First-principles data

Within DFT-r2SCAN, an O atom (bonded to 3 In; 2.87 Å from the defect) at an O vacancy holding one H (charge +1; as H on metal; the missing O was bonded to 3 In; nearest metals In at 1.8 Å, In at 2.2 Å, In at 2.3 Å, In at 3.2 Å and In at 3.6 Å) in In-Ga-Zn oxide (amorphous, 10:1:1 metal atomic ratio) (remark: such values missed their lab check; a learned potential made the glass) is found to have a C_Q(¹⁷O) of 4.14 MHz and a quadrupolar asymmetry of 0.71.
the Ti-doped (112̄3)[11̄00] symmetric tilt GB in hcp Ru (area per solute atom of 0.83 nm²) was studied in DFT-PBEsol (remark: the same calculation in r2SCAN missed its lab check), where its lowest segregation energy, referenced to a substitutional site in bulk Ru (negative values favour segregation) equals -0.86 eV.